Computed values

Compound  Symmetry  Case  Theory  Result
Sc2GeSe4  Fd-3m  Y_Sc defect  the study of a defect (r2SCAN+rVV10, against HSE06's band edges)  formation energy of the defect with the Fermi level at mid-gap, under growth conditions that favour it 0.08 eV
Cu2ZnGeTeS3  Cm  W on Cu's site  the study of a defect (r2SCAN, against HSE06's band edges)  formation energy of the defect with the Fermi level at mid-gap, under growth conditions that favour it 4.14 eV
Ag2CdGeTe3Se  Cm  C_i defect  the study of a defect (r2SCAN+rVV10, against HSE06's band edges)  formation energy of the defect with the Fermi level at mid-gap, under growth conditions that favour it 3.81 eV; ΔE_f of the interstitial (E_F at mid-gap, μ of the pure element) 3.81 eV
CdIn4As4S  R3m  H_i defect  the study of a defect (r2SCAN+rVV10, against HSE06's band edges)  formation energy of the defect with the Fermi level at mid-gap, under growth conditions that favour it 1.25 eV
RbInTe2  I4/mcm  Te vacancy  the study of a defect (r2SCAN+rVV10, against HSE06's band edges)  formation energy of the defect with the Fermi level at mid-gap, under growth conditions that favour it 1.24 eV
ordered AgGaTe1.5S0.5  C2  Si_S defect  the study of a defect (r2SCAN+rVV10, against HSE06's band edges)  formation energy of the defect with the Fermi level at mid-gap, under growth conditions that favour it 2.27 eV; formation energy of the defect on its preferred site (Fermi level at midgap, most favourable chemical potentials) 2.27 eV
ordered PbZr0.75Ti0.25O3  I4mm  O_i defect  the study of a defect (r2SCAN, against HSE06's band edges)  formation energy of the defect with the Fermi level at mid-gap, under growth conditions that favour it 1.13 eV; ΔE_f of the interstitial (E_F at mid-gap, μ of the pure element) 0.03 eV
TeSO4  Cc  P on S's site  the study of a defect (r2SCAN, against HSE06's band edges, with one trapped carrier's self-interaction removed)  formation energy of the defect with the Fermi level at mid-gap, under growth conditions that favour it 1.87 eV